Computed values

Task: estimate the r2SCAN on HSE06 geometries result for Si on Hf's site next to Ta on Hf's site in monoclinic HfO2 (P21/c) (charge 0, spin 1/2, about C1 symmetry, nucleus: O with 1 Si at 1.67 Å and 2 Hf at 2.13 to 2.18 Å, 1.67 Å from the atom with the most spin).
Answer: oxygen-17 quadrupole coupling constant (QCC) -3.14 MHz and spin density integrated over the atom's Voronoi cell 0.054 electrons

Task: estimate the r2SCAN on HSE06 geometries result for a Pt-for-Al substitution in alpha-alumina (R-3c, No. 167) (charge 0, spin 1/2, about C1 symmetry, nucleus: O with 3 Al at 1.87 to 2.04 Å and 1 Pt at 2.03 Å, 2.03 Å from the atom with the most spin).
Answer: oxygen-17 quadrupole coupling constant (QCC) -4.29 MHz and spin density integrated over the atom's Voronoi cell 0.016 electrons